DFT results

formula  space group  system  functional  remark  isotropic hyperfine parameter a(⁶⁹Ga) [MHz]  dipolar hyperfine coupling T(⁶⁹Ga) (A∥ = A_iso + 2T) [MHz]
HZO (HfZrO4)  Pc, no. 7  complex of gallium on the hafnium site and lanthanum on the zirconium site, polar orthorhombic phase, Hf and Zr in alternate (001) planes, charge -1, spin 1/2, about C1 symmetry, nucleus: Ga with 5 O at 1.89 to 2.10 Å, part of the defect, 2.69 Å from the atom with the most spin  DD-PBE0 on HSE06 geometries  this charge is never the stable one; the isotropic part lacks core polarization  -27.4  0.30
wurtzite GaN  P63mc  Mo on Ga's site, charge +2, spin 1/2, about Cs symmetry, nucleus: Ga with 4 N at 1.92 to 2.03 Å, 3.27 Å from the atom with the most spin  r2SCAN on HSE06 geometries  the isotropic part lacks core polarization; in a test radical the isotropic part was over 25% off the all-electron value  4.70  -0.67
zinc-blende GaAs  F-43m  Zr on Ga's site, charge 0, spin 1/2, about D2 symmetry, nucleus: Ga with 4 As at 2.44 to 2.46 Å, 4.06 Å from the atom with the most spin, mean of 4 alike  DD-PBE0 on HSE06 geometries  the isotropic part lacks core polarization  158  3.04
monoclinic gallium(III) oxide  -  complex of carbon on the oxygen site and calcium on the gallium site, charge 0, spin 1/2, on the O site with 3 Ga at a mean 1.91 Å and the Ga site with 6 O at a mean 2.00 Å, about C1 symmetry, nucleus: Ga with 3 O at 1.84 to 1.87 Å and 1 C at 1.95 Å, 1.95 Å from the atom with the most spin  r2SCAN on HSE06 geometries  the isotropic part lacks core polarization; in a test radical the isotropic part was over 25% off the all-electron value  -115  9.08
zinc-blende GaP  F-43m  Si on Ga's site next to interstitial H, charge +1, spin 1/2, about C3v symmetry, nucleus: Ga with 4 P at 2.34 to 2.37 Å, 6.49 Å from the atom with the most spin, mean of 3 alike  PBEsol on HSE06 geometries  this charge is never the stable one; the isotropic part lacks core polarization  51.8  2.95